LiBaSr2Sc2GaAs2O5 (Cmme, no. 67) | DFT-r2SCAN | enthalpy of formation: -2.6 eV/atom
LiAgFe2Te4 (I-4, no. 82) | r2SCAN+rVV10 | enthalpy of formation: -0.2 eV/atom
AlGe4 (Cmcm, no. 63), without spin polarization | DFT-r2SCAN | enthalpy of formation: 0.0 eV/atom
GaZrO4 (P21/c, no. 14) | DFT-r2SCAN | enthalpy of formation: -2.6 eV/atom
Mn2WN3 (Cm, no. 8) | DFT-r2SCAN | enthalpy of formation: -0.5 eV/atom
Pd3InSi4 (Pm) | DFT-r2SCAN | enthalpy of formation: -0.4 eV/atom
Cu2SiO5 (P-1) | DFT-r2SCAN | enthalpy of formation: -1.4 eV/atom
Lu3O4 (P-1, no. 2) | DFT-r2SCAN | enthalpy of formation: -3.6 eV/atom
LaSc2Ge3 (Pnma, no. 62) | DFT-r2SCAN | enthalpy of formation: -0.8 eV/atom
SrMg2Ge (P42/mmc) | DFT-r2SCAN | enthalpy of formation: -0.3 eV/atom
HoMn2Si2 (I4/mmm, no. 139) | DFT-r2SCAN | enthalpy of formation: -0.6 eV/atom
GaSnSbSe5 (P21/m, no. 11) | r2SCAN+rVV10 | enthalpy of formation: -0.4 eV/atom